Calculated properties

RuIr2NiAl4 in P4mm, (110) surface, 4.2 Å film | r²SCAN+rVV10 | E_vac − EF: 4.95 eV
(100)-oriented tetragonal Ni2PtW surface in I-4m2, slab thickness = 7.3 Å | vdW-DF3-opt1 | E_vac − EF: 5.34 eV
(10-10)-oriented hexagonal Fe3Cr3GeAs2 surface in P-62m, slab thickness = 15.3 Å | HISS (remark: doubtful) | E_vac − EF: 4.23 eV
(100)-oriented orthorhombic Ga2RuCa surface in Pnma, slab thickness = 11.0 Å | r²SCAN-L | E_vac − EF: 4.03 eV
(010)-oriented triclinic AgRuO4 surface in P-1, slab thickness = 14.4 Å | r2SCAN | E_vac − EF: 5.61 eV
Zn2AuTi, (110) film, slab thickness of about 9 Å | PBEsol | E_vac − EF: 4.62 eV
U2Rh2In in P4/mbm, (100) surface, 11.3 Å film | r2SCAN (remark: doubtful) | E_vac − EF: 3.17 eV
NbCrSi in P-62m, (10-10) surface, 22.8 Å film | r2SCAN (remark: doubtful) | E_vac − EF: 4.26 eV
(11-20)-oriented rhombohedral PdCoGe2Si2 surface in R3m, slab thickness = 7.9 Å | vdW-DF-cx | E_vac − EF: 4.77 eV
(111)-oriented cubic Ir6Zr2B surface in Fm-3m, slab thickness = 9.3 Å | r2SCAN | E_vac − EF: 5.21 eV
(0001)-oriented hexagonal Ni3Pt3Mo surface in P63/m, slab thickness = 10.7 Å | PBEsol | E_vac − EF: 5.38 eV
SnInAu2, (11-20) film, approximately 8 Å thick, indexed in the unit cell of the ordered structure | MVS | E_vac − EF: 4.31 eV